Calculated properties

Task: estimate the rev-vdW-DF2 result for the reaction SiH3CH3* → CH3* + SiH3* on Ru/Si-terminated CsCl-type RuSi(110) precovered with 7.2 Cl per nm² (0.97 nm² cell) (remark: the barrier may be too high, as the path starts above the reactants' lowest state; the surface itself rearranges; the layer rearranges into a higher form than its reference, and a lower one may exist).
Answer: C-Si bond length in the transition state (breaking bond) 2.45 angstrom, abs(ν_imag) at the TS, rigid slab 50 cm⁻¹, net Bader charge of the adsorbate at the transition state 0.05 e and ZPE(TS) − ZPE(reactant state) -0.07 eV

Task: estimate the r²SCAN result for an O atom (bonded to 2 In and 2 Zn; 2.97 Å from the defect) at an O vacancy holding one H (charge -1; as H on metal; the missing O was bonded to 2 In and 2 Zn; nearest metals Zn at 1.8 Å, In at 2.3 Å, In at 2.4 Å, Zn at 2.7 Å and Zn at 3.6 Å) in a-In-Zn-O (cation ratio In:Zn = 1:5) (remark: not checked against measurements; a learned potential made the glass; it may ionize in a larger cell; metals trap two of the electrons, and in HSE06 such forms are almost never as stable as charge +1; without the cell's charged background, about 0.2 eV higher per unit of positive charge; with the core hole its sign may differ).
Answer: O 1s binding energy shift in the initial-state approximation, relative to the O mean in the pristine film 0.03 eV and initial-state O 1s core-level shift (CLS) from the same atom's binding energy in the pristine structure -0.04 eV

Q: What does r²SCAN give for O at a vacancy trap on the N sublattice of NbN (P-6m2, #187) (O next to 6 Nb and 2 N)?
A: The partial charge on oxygen from Bader analysis is -1.30 e and the V_Bader(O) is 9.4 Å3.

Task: estimate the r²SCAN result for the (100) face of BaTiO3 (P4mm, #99) (tetragonal perovskite structure, 15.9 Å slab, relaxed in the 1×1 cell, cut between atomic planes 1.99 Å apart, with Ti and O outermost on one side and Ba and O on the other, on the side cut with Ti and O outermost, for the Ba atom 1.91 Å below the outermost atom) (remark: in r2SCAN the structure is unstable, or nearly so, even before it's strained; may depend on the slab's thickness).
Answer: out-of-plane displacement Δz from the bulk site (positive outward) 0.10 angstrom, magnitude of the lateral shift from the unrelaxed bulk position 0.02 angstrom, Bader effective charge Q 1.57 e and minimum Ba-O distance 2.701 angstrom

Q: What does rev-vdW-DF2 give for the band of the Se-H stretch of SeH bonded to Hf (one mode per cell) at the reacting site after the step O-HfCl3* + H2Se → O-HfCl2(SeH)* + HCl (earlier: HfCl4 binds at O-H and loses Cl as HCl) on hydroxylated α-cristobalite SiO2(101) (single silanols, 4.9 OH/nm²) (1.6 nm² cell) (remark: such values missed their lab check in r2SCAN+rVV10; the product may have lower forms)?
A: The harmonic frequency is 2300 cm⁻¹.

Task: estimate the HISS result for Pd_Zr in monoclinic ZrO2 (net spin 1 μB at charge -1 and 0 μB at charge -2, in a metastable form at charge -2) (remark: a lower electronic state was found; such barriers missed their lab check, and real ones can be far lower).
Answer: classical thermal barrier for electron capture from the 1D configuration-coordinate model, starting charge state -1 0.42 eV and Eb (Marcus), electron capture, q = -1 0.41 eV

Q: What does r²SCAN give for an O atom (bonded to 1 In and 3 Zn; 3.50 Å from the defect) at an O vacancy holding two H (charge +2; as one H on metal and a hydroxyl; the missing O was bonded to 2 In and 1 Ga; nearest metals Ga at 1.8 Å, In at 2.3 Å, In at 2.4 Å, Zn at 3.4 Å and Zn at 3.7 Å) in a-In–Ga–Zn–O with cation ratio In:Ga:Zn = 5:1:6 (remark: such values missed their lab check; a learned potential made the glass)?
A: The ¹⁷O quadrupole coupling C_Q (eQV_zz/h) is 3.36 MHz and the quadrupole asymmetry parameter η is 0.78.

Q: What does r²SCAN give for oxygen interstitial close to the amorphous Al2O3/amorphous SiO2 interface (5.6 Å into the amorphous SiO2 from interface 1, bonded to 1 O + 1 Si at charge +1, bonded to 2 Si at charge -2, Fermi level at the VBM of amorphous Al2O3, against O2 molecules) (remark: one site in one model; not checked against measurements)?
A: The E^f (q = -2) is 5.24 eV.

Q: What does r²SCAN give for a V_O–F pair near the amorphous Al2O3/β-Ga2O3(-201) heterointerface (0.7 Å into the amorphous Al2O3 from interface 2) (remark: one site in one model; not checked against measurements)?
A: The binding energy (positive if bound) relative to interstitial F 4.5 Å into the β-Ga2O3 (Fermi level at the CBM of β-Ga2O3) is 3.77 eV.

Q: What does TASK give for a Ga vacancy near the interface of Al2SiO5 on GaN(0001) (6.1 Å into the GaN from interface 1, the Ga face, (0001), of GaN against Al2SiO5, at a site bonded to 4 N) (remark: one site in one model; the same calculation in HSE06 missed its lab check)?
A: The defect effective U parameter centered on charge state -1 is 0.41 eV and the defect effective U parameter centered on charge state -2 is 0.43 eV.

Task: estimate the rev-vdW-DF2 result for RuO4 on the Ti-ended clean TiN(111) slab (coverage 1.08 per nm², intact) (remark: the same calculation in r2SCAN+rVV10 missed its lab check; partly dissociated, with a bond stretched by over 18%; at best metastable, as a reacted form is lower in r2SCAN+rVV10).
Answer: adsorption energy (negative if bound) -11.64 eV

Task: estimate the HSE06 result for the Li_Ga-N_O associate in β-Ga2O3 (C2/m, #12) (charge 0, spin 1/2, on the O site with 3 Ga at a mean 1.91 Å and the Ga site with 6 O at a mean 2.00 Å, about C1 symmetry, nucleus: O with 1 N at 1.36 Å and 1 Ga at 1.96 Å, 1.36 Å from the atom with the most spin).
Answer: ¹⁷O A-tensor eigenvalue of smallest magnitude 12.4 MHz, intermediate-magnitude principal value of the ¹⁷O hyperfine tensor 15.6 MHz, principal component of A(¹⁷O) with the largest absolute value -109 MHz and core contribution to the ¹⁷O Fermi contact term 33.1 MHz

Task: estimate the r2SCAN on HSE06 geometries result for the Al_Zr-Ti_Hf associate in ordered Hf0.5Zr0.5O2 (Pc, #7) (polar orthorhombic phase, Hf and Zr in alternate (001) planes, charge 0, spin 1/2, about C1 symmetry, nucleus: Zr with 7 O at 2.03 to 2.30 Å, 3.69 Å from the atom with the most spin) (remark: a lower, rearranged state exists; the sign means little, as η is near 1).
Answer: CQ(⁹¹Zr) 19.8 MHz

Task: estimate the harmonic transition-state theory on RPBE//rev-vdW-DF2 result for cleavage of Si2Cl6* into SiCl2SiCl3* and Cl* on NiSi(111) with Ni/Si termination and 1.9 preadsorbed Cp per nm² (1.54 nm² cell) (remark: may be too fast, as any rise to the separated fragments isn't counted).
Answer: log10(reaction probability per collision from the gas) at 300 °C, site blocking by the layer ignored -18.5

Task: estimate the HSE06-D3(BJ)//r2SCAN+rVV10 result for the reaction GeH2* → Ge* + H2(g) (elimination from an adsorbed fragment; the group's H leaves with one of its own H atoms) bridging neighbouring atoms of two dimers in one row (Ge and Ge) on otherwise H-covered Ge(001)-2×1 (2.56 nm² cell) (remark: not checked against measurements).
Answer: E_rxn to fully separated products 0.58 eV, reaction energy to the adsorbed products, before desorption 0.55 eV and E_des of the gaseous product 0.04 eV

Q: What does transition-state theory with Eckart tunneling on CCSD(T)//ωB97X-D3(BJ) give for the reaction of SiHClF2 with HF to form SiHF3 and HCl in the gas phase (remark: the same calculation in ωB97M-V missed its lab check on rates)?
A: The log10 k at 100 °C (high-pressure limit, k in cm³ molecule⁻¹ s⁻¹) is -28.8, the log10 k at 200 °C (high-pressure limit, k in cm³ molecule⁻¹ s⁻¹) is -25.5, the log10 k at 300 °C (high-pressure limit, k in cm³ molecule⁻¹ s⁻¹) is -23.3 and the log10 k at 400 °C (high-pressure limit, k in cm³ molecule⁻¹ s⁻¹) is -21.8.

Q: What does LAK on r2SCAN geometries give for an O atom (bonded to 3 In and 1 Zn; 3.77 Å from the defect) at interstitial H (charge -1; as H on metal; nearest metals Zn at 1.6 Å, In at 1.9 Å, In at 3.0 Å, In at 3.4 Å and In at 3.5 Å) in a-In–Ga–Zn–O with cation ratio In:Ga:Zn = 3:1:1 (remark: such values missed their lab check; a learned potential made the glass; usually not the lowest form at this charge; the sign means little, as η is near 1)?
A: The ¹⁷O quadrupole coupling C_Q (eQV_zz/h) is 0.74 MHz.

Q: What does DD-r2SCAN give for Te on P's site next to a vacancy of Ga in zinc-blende GaP (F-43m) (in its lowest form at each charge) (remark: the spin is unsure; not checked against measurements)?
A: The E(0/−1) - E_VBM is 0.60 eV, the pressure coefficient of the (0/-1) transition level relative to the valence band maximum is -17 meV/GPa and the d(EC − ET)/dp, 0/-1 level is -1 meV/GPa.

Task: estimate the transition-state theory on HSE06-D3(BJ)//r2SCAN+rVV10 result for the reaction O-Sn(tBu)(NMe2)2* + H2O → O-Sn(tBu)(NMe2)(OH)* + HNMe2 (co-reactant's ligand exchange; following O-H* + Sn(tBu)(NMe2)3 → O-Sn(tBu)(NMe2)2* + HNMe2; the grafted Sn is bonded to one O of the surface) on hydroxylated rutile SnO2(110) with terminal OH at 4.7 nm⁻² and bridging OH at 4.7 nm⁻² (1.29 nm² cell) (remark: r2SCAN+rVV10 missed its lab check on barriers; a lower path may exist; sensitive to the slab's thickness).
Answer: log10 k (s⁻¹) for barrier crossing from the adsorbed state, 300 °C 8.6 and log10 k (s⁻¹) for barrier crossing from the adsorbed state, 400 °C 9.4

Q: What does HSE06 give for an N dangling bond, backed by two Si, with its N atom replaced by S, near the Si(001)/Si3N4 interface (0.4 Å into the amorphous Si3N4 from interface 1) (remark: one site in one model; its depth differs with its charge; this method missed its lab check)?
A: The a_iso (29Si, atom with the most spin, q = +1) is -929.8 MHz.

Q: What does HSE06 give for interstitial Au in rutile MgF2 (P42/mnm) (remark: a further charge may be stable; a lower state may be missing; this method missed its lab check)?
A: The lowest stable net charge is -1 e.

Task: estimate the r2SCAN on HSE06 geometries result for Zn on Si's site next to interstitial Na in diamond cubic Si (Fd-3m) (charge 0, spin 1/2, about Cs symmetry, nucleus: Si with 3 Si at 2.33 to 2.40 Å, 1 Zn at 2.45 Å and 1 Na at 2.73 Å, 4.02 Å from the atom with the most spin, mean of 2 alike) (remark: probably depends on the cell's size).
Answer: net unpaired spin inside the atomic Voronoi polyhedron 0.027 electrons

Q: What does r2SCAN ΔSCF give for a Ga atom (with a share of the trapped electrons; neighbours O at 1.92, 1.92 and 1.97 Å; nearest metal Ga at 2.50 Å; 1.87 Å from the defect) at an O vacancy (charge 0; the missing O was bonded to 4 Ga; nearest metals Ga at 1.9 Å, Ga at 1.9 Å, Ga at 2.4 Å, Ga at 2.8 Å and Ga at 3.1 Å) in a-In-Ga-O (cation ratio In:Ga = 1:5) (remark: not checked against measurements; a learned potential made the glass; includes a lasting rearrangement of the glass)?
A: The ΔBE(Ga 2p) relative to the Ga mean in the defect-free film is -0.59 eV.

Task: estimate the r²SCAN result for palladium in place of an tantalum atom in amorphous Ta50C25N25 (mean over sites) (remark: not checked against measurements; a learned potential made the glass; some hops differ from the host atom's; only 2 sites gave a value; sites were chosen for an easy hop of the host's atom).
Answer: impurity–vacancy binding energy with a neighboring V_Ta (positive values mean attraction) -0.43 eV